ordered Hf$_{0.5}$Zr$_{0.5}$Si [P2$_1$/m], (010)-oriented surface, 7.6 Å film by SevenNet-0 (machine-learned potential) => surface energy per unit area 1.96 J/m^2
disilicon dinitride oxide (Si$_2$N$_2$O) [Cmc2$_1$], (110)-oriented surface, 9.3 Å film by LDA => surface energy per unit area 2.11 J/m^2
antifluorite potassium sulphide, (111)-oriented surface, 16.6 Å film by PBE+D3 (remark: doubtful: it includes the strain energy of another functional's geometry) => surface energy per unit area 0.27 J/m^2
W$_2$Ni$_3$Si Laves phase, (10$\bar{1}$0)-oriented surface, 8.2 Å film by PBE => surface energy per unit area 2.84 J/m^2
NiPb$_3$P$_4$ [I$\bar{4}$2m], (100)-oriented surface, 8.9 Å film by MACE-MPA-0 (machine-learned potential) => surface energy per unit area 0.13 J/m^2
ordered Sn$_{0.25}$Si$_{0.75}$C [P3m1], (11$\bar{2}$0)-oriented surface, 4.8 Å film by LDA (remark: doubtful: it includes the strain energy of another functional's geometry) => surface energy per unit area 2.67 J/m^2
TaAg [P4/nmm], (001)-oriented surface, 6.0 Å film by PBEsol => surface energy per unit area 4.29 J/m^2
lithium tantalate (LiTaO$_3$) [Cmcm], (010)-oriented surface, 15.0 Å film by MACE-MPA-0 (machine-learned potential) => surface energy per unit area 2.66 J/m^2
MgSc$_2$GeO$_6$ [P2$_1$/c], (010)-oriented surface, 10.6 Å film by rigid-ion Morse (force field) => surface energy per unit area 1.80 J/m^2
α-quartz silica [P3$_2$21], (0001)-oriented surface, 9.1 Å film by vdW-DF-cx (remark: doubtful: it includes the strain energy of another functional's geometry) => surface energy per unit area 2.47 J/m^2; vs measured: SiO2 (quartz, P3121): mean surface energy = 0.78 J/m² (powder)
zinc-blende GaP [F-43m], (110) surface, 11.5 Å film by PBE+D4 (remark: doubtful: it includes the strain energy of another functional's geometry) => surface energy per unit area 1.10 J/m^2; vs measured: surface energy = 1.5 J/m² (single crystal, (110) face, indentation bend fracture)
CsCl-type ruthenium aluminide, (110)-oriented surface, 6.4 Å film by PET-OMat-S (machine-learned potential) => surface energy per unit area 2.11 J/m^2
NaBiF6 [Fm-3m], (001) surface, 8.6 Å film by SevenNet-0 (machine-learned potential) => surface energy per unit area 0.02 J/m^2
silver (Ag) [Fm$\bar{3}$m], (111)-oriented surface, 11.7 Å film by SCC-DFTB (tight binding) => surface energy per unit area 1.06 J/m^2; vs measured: Ag (Fm-3m): mean surface energy = 1.14 J/m² (crystal-vapour)
zirconium nitride (ZrN) [P6$_3$/mmc], (10$\bar{1}$0)-oriented surface, 11.0 Å film by PBE (remark: doubtful: it includes the strain energy of another functional's geometry) => surface energy per unit area 2.05 J/m^2
rock-salt titanium carbide [Fm$\bar{3}$m], (001)-oriented surface, 10.7 Å film by revPBE (remark: doubtful: it includes the strain energy of another functional's geometry) => surface energy per unit area 1.47 J/m^2; vs measured: TiC (Fm-3m): mean surface energy = 1.19 J/m² (face)
tantalum digermanide (TaGe$_2$) [P6$_2$22], (0001)-oriented surface, 13.5 Å film by PBE (remark: doubtful: it includes the strain energy of another functional's geometry) => surface energy per unit area 1.66 J/m^2
LaOBiTe$_2$ [P4/nmm], (110)-oriented surface, 8.5 Å film by r2SCAN => surface energy per unit area 0.43 J/m^2
platinum diantimonide (PtSb$_2$) [P$\bar{3}$m1], (11$\bar{2}$0)-oriented surface, 9.8 Å film by PBE (remark: doubtful: it includes the strain energy of another functional's geometry) => surface energy per unit area 0.80 J/m^2
ordered Ga$_{0.5}$Al$_{0.5}$BN$_2$ [P3m1], (11$\bar{2}$0)-oriented surface, 7.2 Å film by PET-MAD-S 1.6 (machine-learned potential) => surface energy per unit area 0.88 J/m^2
ThRu2B2 [Fddd], (001) surface, 5.0 Å film by r2SCAN+SOC (remark: doubtful: it includes the strain energy of another functional's geometry) => surface energy per unit area 2.23 J/m^2
Cs [P63/mmc], (0001) surface, 13.2 Å film by r2SCAN+D3(BJ) (remark: doubtful: it includes the strain energy of another functional's geometry) => surface energy per unit area 0.07 J/m^2
ordered Ta$_{0.5}$Nb$_{0.5}$C [P4/mmm], (110)-oriented surface, 6.7 Å film by PBEsol => surface energy per unit area 1.78 J/m^2
manganese selenide (MnSe) [Fm$\bar{3}$m], (001)-oriented surface, 12.8 Å film by r2SCAN (remark: doubtful: it includes the strain energy of another functional's geometry) => surface energy per unit area 0.17 J/m^2